According to MACE-MPA-0 (machine-learned potential), Ir1 Ni1 Si2 [Pmc2_1] has a volume of 13 Å³ per atom.

At the PET-OMat-S+D3(BJ) (machine-learned potential) level, In3 S1 Se2 [Cm] shows a volume of 28 Å³ per atom.